We ran optB86b-vdW on r2SCAN geometries on dissolved Ga in VN (space group P-6m2) (rich limits set by the pure elements or spontaneous vacancies, ignoring other compounds) (remark: the same calculation in r2SCAN missed its lab check; this route is in doubt) and found that its equilibrium activation energy for diffusion by the V vacancy mechanism, relative to its most stable site (V-rich limit) is 6.79 eV, its activation energy for N-vacancy-mediated diffusion at equilibrium under V-rich conditions, referenced to the most stable site is 5.13 eV, its activation energy for V-vacancy-mediated diffusion at equilibrium under N-rich conditions, referenced to the most stable site is 4.06 eV and its equilibrium activation energy Q for diffusion via N vacancies in the N-rich limit, measured from its lowest-energy site is 13.34 eV.
When the two-HF pathway for Si–N cleavage of the silicon nitride model cluster Si(NH2)(OH)2-NH2 in water (3 additional explicit water molecules, 1 M preassociated etchant, associative pathway) is calculated with ωB97M-V/SMD//B3LYP-D4 (remark: this method missed its lab check), the Gibbs free energy of the reactant complex relative to the separated reactants at 25 °C is -12.5 kJ/mol, the relative Gibbs energy of TS1 (Si-F formation, 25 °C, separated reactants taken as zero) is 1.3 kJ/mol, the Gibbs free energy at 25 °C of adduct intermediate Int1 referenced to the infinitely separated reactants is -48.4 kJ/mol, the free energy at 25 °C of the second activated complex (2 hydrogen transfers) relative to the sum of the individual reactant free energies is -38.5 kJ/mol, the ΔG(IM2) relative to isolated reactants (adduct, T = 25 °C) is -84.8 kJ/mol and the relative Gibbs energy of the third transition state (Si-F bond formation, 25 °C, separated reactants = 0) is -48.0 kJ/mol.
When an ordered alloy formed by replacing 1 out of every 16 Ru atoms with Pd in Ru (space group #194) (neutral Ru15Pd supercell, space group P-6m2, uniaxial tension along [0001], all other stress components relaxed) is calculated with DFT-r2SCAN (remark: run without spin, though a magnetic state lies lower at the highest stress), the tensile Cauchy stress σ at a strain of 12.5% is 35.7 GPa, the tensile Cauchy stress σ at a strain of 15% is 35.3 GPa and the tensile Cauchy stress σ at a strain of 17.5% is 34.6 GPa.
When a surface Al atom (bonded to 3 O, and to N of the adsorbate; 0.6 Å above the adsorbate-free surface's top heavy atom) beside the adsorbed product of the step NH3 → NH2* + H* (NH3 dissociates at a bond to H) on bare alpha-Al2O3 (0001) (coverage 0.73 × 10¹⁴ cm⁻²) is calculated with HSE06 ΔSCF on r2SCAN+rVV10 geometries (remark: the product may have lower forms), the Al 2p3/2 binding energy shift relative to the substrate peak is -0.56 eV.
We ran DFT-HSE06 on a near-interface interstitial O atom in the Al2O3-on-GaN(0001) stack (2.9 Å into amorphous Al2O3 from interface 2 (N face, (000-1), of GaN against Al2O3), bonded to 2 Al + 1 O at charge 0 and to 4 Al at charge -2) (remark: one site in one model; shallow levels aren't counted; its depth differs with its charge) and found that its most stable defect charge state with the Fermi energy at the valence-band maximum of GaN is 0.00 e and its equilibrium charge state with EF at the conduction band edge of GaN is -2 e.
When the PtF6···PH3 precursor complex on the gas-phase protolysis pathway to Pt(PH2)F5 + HF (2S+1 = 3) is calculated with ωB97X-D3(BJ), the d(Pt–F) for the bond broken by the reaction is 2.01 Å, the MBO(Pt–F) for the bond broken during the reaction is 0.43, the d(H–P) for the bond broken by the reaction is 1.40 Å, the MBO(H–P) for the bond broken during the reaction is 0.95, the Pt–P distance (bond formed in the reaction) is 3.27 Å and the Pt-P Mayer bond order (bond formed by the reaction) is 0.00.
We ran DFT-HSE06 on Mn on Al's site in InAlP2 (space group P-4m2) (remark: this method missed its lab check on levels) and found that its zero-phonon line for electron capture in charge state 0 is 1.95 eV, its reorganization energy for electron capture by the q = 0 defect is 0.21 eV, its mean phonon energy ħω for electron capture at q = 0 is 33 meV, its S (Huang–Rhys, lower bound) for e⁻ capture at q = 0 is 6.5, its classical ΔEb for nonradiative electron capture at charge 0 is 3.50 eV and its vertical emission energy for radiative electron capture by the 0 state is 1.73 eV.
We ran DFT-PBEsol on diffusion of the Si vacancy along the coincidence interface of tetragonal MoSi2(110) with Ru(0001) (7:19 lattice match, 4.2° rotation, strains of 1.6% and 1.3% in Ru) (remark: the same calculation in r2SCAN missed its lab check; an idealized interface) and found that its migration barrier in the easiest direction minus the bulk's, plus the segregation energy is -0.31 eV.
When an In atom (bonded to 5 O at 2.09 to 2.20 Å) in amorphous In-Ga-Zn oxide (In:Ga:Zn = 5:1:6) (defect-free, quenched sample 6) is calculated with r2SCAN with semicore states (remark: such values missed their lab check, which had only other elements; a learned potential made the glass), the ¹¹⁵In quadrupolar coupling constant C_Q is -142 MHz.
We ran DFT-r2SCAN on a zinc antisite on the gallium site complexed with nitrogen incorporated on the oxygen sublattice in ZnGaInO4 (space group #10) (ordered-cation cell, O site, neighbours 2 Ga + 2 Zn, d_avg = 1.99 Å, M = 2 μB (q = +2), M = 1 μB (q = +1), metastable at q = +2) (remark: one charge is never the lowest (negative U); such barriers missed their lab check, and real ones can be far lower) and found that its Eb,p (classical, CC diagram, q = +1 before capture) is 0.16 eV.
When interstitial Ar in Al7BN8 (space group Cm) (an ordered alloy) is calculated with DFT-r2SCAN (remark: the spin is unsure; a lower state may be missing), the N_unpaired (q = 0) is 0.0, the N_unpaired (q = -1) is 1, the N_unpaired (q = -2) is 0.0 and the m_loc(Ar), q = -1, PAW-sphere projection is 0.02 μ_B.
We ran r2SCAN+rVV10//rev-vdW-DF2 on CH3OH* on Al/Ru-terminated RuAl(110) (remark: the same calculation in rev-vdW-DF2 missed its lab check; the slab's lower magnetic state isn't used) and found that its surface binding energy of the adsorbate, Eb (negative if bound) is -0.82 eV and its formation energy E_f with respect to gaseous CH4, H2O and H2 is 0.46 eV.
We ran r2SCAN+rVV10 on a surface O atom (bonded to H and 2 La, and to Al of the adsorbate; donating an H bond to O; 0.2 Å above the adsorbate-free surface's top heavy atom) beside the adsorbed product of the step O-H* + AlEt3 → O-AlEt2* + C2H6 on hydroxyl-terminated hexagonal La2O3(0001) with a surface OH density of 10.0 nm⁻² (coverage 0.83 × 10¹⁴ cm⁻²) (remark: one of several forms of this termination; the surface is metastable, as it has a lower form; the product may have lower forms) and found that its bond length d(O-H) is 0.98 Å, its distance from O to its nearest bonded La neighbour is 2.61 Å, its largest bonded O–La distance is 2.79 Å, its O–Al bond length to the adsorbate is 1.82 Å and its H···O distance as donor D in D–H···O is 1.90 Å.
We ran DFT-HSE06 on cobalt incorporated on the hafnium sublattice in ordered Hf0.5Zr0.5O2 (space group #7) (polar orthorhombic phase, Hf and Zr in alternate (001) planes, charge +1, spin 1, about C1 symmetry, nucleus: Co with 6 O at 1.85 to 1.95 Å, part of the defect and with the most spin) (remark: transition-metal guests' couplings missed their lab check; a lower, rearranged state exists; the ground state is unsure; the orbital term is left out, and may be large) and found that its isotropic hyperfine coupling constant of ⁵⁹Co is -77.2 MHz and its axial hyperfine interaction constant b for Co-59 (A∥ = a + 2b) is -69.7 MHz.
When the gas-phase oxidative addition Ru(CH2CHCH2)2 + CH3OH → RuH(CH2CHCH2)2(CH3O) is calculated with PBE0-D3(BJ)//ωB97X-D3(BJ) (remark: the same calculation in ωB97M-V missed its lab check on activation energies), the H(TS) − H(separated reactants) at 298 K on the singlet (S = 0) surface is 24.5 kJ/mol.
We ran LAK + Landauer transport on fcc Cu with B at its Σ7 (111) twist grain boundary (interstitial, 0.86 solute atoms/nm²) (remark: the same calculation in r2SCAN missed its lab check on pure metals' clean boundaries; the solute changed the boundary's structure; may not be converged) and found that its ΔγGB (specific resistance change from the clean GB) is 0.035 fΩ m², its specific resistance is 0.140 fΩ m², its mean electron reflection probability is 13.5 % and its conductance per area from the Landauer formula is 0.9651 ×10¹⁵ S/m².
When the band of the antisymmetric Zr-O stretch of O bonded to Hf and three Zr (mixed with the Zr-O stretch of O bonded to Hf and two Zr; one mode per cell) at the reacting site after the step HfCl3* → HfCl2* + Cl* (earlier: HfCl4 dissociates at its bond to Cl) on bare (-111) surface of monoclinic ZrO2 (in-plane cell area of 1.3 nm²) is calculated with r2SCAN+rVV10 (remark: the product may have lower forms), the ⟨d⟩ of the stretching bonds is 2.347 Å and the longitudinal interatomic force constant (Cartesian IFC) of the bond is 2.7 eV/Å².
We ran DD-PBE0 on HSE06 geometries on a hydrogen interstitial defect complexed with titanium incorporated on the hafnium sublattice in ferroelectric orthorhombic HfO2 (charge -3, spin 1, about C1 symmetry, nucleus: Hf with 7 O at 2.06 to 2.23 Å, 3.37 Å from the atom with the most spin) (remark: the electron may be partly the host's own) and found that its net spin within the atom's Voronoi cell is 0.009 electrons.
We ran DD-RSH-CAM on a tungsten interstitial defect in Al2MgO4 spinel (space group #227) and found that its W–O nearest-neighbour bond length for charge +4 is 1.94 Å, its W–O nearest-neighbour bond length for charge +3 is 2.05 Å, its W–O nearest-neighbour bond length for charge +2 is 2.10 Å, its W–O nearest-neighbour bond length for charge 0 is 1.83 Å, its W–O nearest-neighbour bond length for charge -1 is 1.90 Å and its W–O nearest-neighbour bond length for charge -2 is 2.01 Å.
We ran RPBE//rev-vdW-DF2 on CHOH adsorbed on the (211) face of rhodium after preadsorption of 1.7 C5H4CH3 groups per nm² (in-plane cell area 1.78 nm²) (remark: the same calculation in rev-vdW-DF2 missed its lab check on clean surfaces; the layer has a lower arrangement that the search missed) and found that its formation energy E_f with respect to gaseous CH4, H2O and H2 is 1.33 eV.
When Al(CH3)3F* on Al3Ta(110) (Al-terminated) with 8.6 C per nm² pre-adsorbed (in-plane cell area 1.4 nm²) is calculated with RPBE//rev-vdW-DF2 (remark: the same calculation in rev-vdW-DF2 missed its lab check on clean surfaces; the surface itself rearranges; the layer rearranges into a lower form than its reference; the layer has a lower arrangement that the search missed; may include a further rebuilding of the surface), the formation energy referenced to solid Al and gas-phase CH4, HF and H2 is -0.73 eV.
We ran HSE06-D3(BJ)//r2SCAN+rVV10 with a ωB97M-V cluster correction on the etch step (*O)3Si(NH2) + HF(g) + H2O(g) → (*O)2SiF(NH2) + *OH + H2O(g) (HF breaking the Si-O back bond, with H2O as the proton's relay) on α-SiO2 (cristobalite) (101) functionalized with 4.9 NH2 groups per nm² (simulation cell of 1.63 nm²) (remark: not checked against measurements; the surface is metastable, as it has a lower form) and found that its E(slab with both reactants co-adsorbed) − E(slab) − ΣE(isolated molecules) is -1.21 eV, its net energy change from isolated reactants to isolated products is 0.50 eV and its ΔE (separated reactants → adsorbed products) is -0.13 eV.
When an O atom (bonded to 1 In, 1 Ga and 2 Zn; 3.31 Å from the defect) at interstitial H (charge +1; as a hydroxyl; nearest metals Ga at 2.6 Å, Zn at 2.6 Å, In at 2.7 Å, In at 2.7 Å and In at 2.7 Å) in In-Ga-Zn oxide (amorphous, 2:3:1 metal atomic ratio) is calculated with DFT-r2SCAN (remark: not checked against measurements; a learned potential made the glass; the structure isn't a minimum in HSE06; includes a lasting rearrangement of the glass; without the cell's charged background, about 0.2 eV higher per unit of positive charge; with the core hole its sign may differ), the O 1s XPS binding energy shift (initial-state approximation) referenced to the mean of all O sites in the defect-free film is 0.07 eV and the defect-induced initial-state shift in the O 1s binding energy of the same atom is 0.00 eV.
When cubic zinc-blende ZnO with 4.17% of the cations substituted by Li and 4.17% by B (no applied stress, one SQS realization with cell contents Zn44Li2B2O48) is calculated with DFT-r2SCAN (remark: not checked against measurements), the total energy difference with respect to the wurtzite phase is 20.1 meV per formula unit.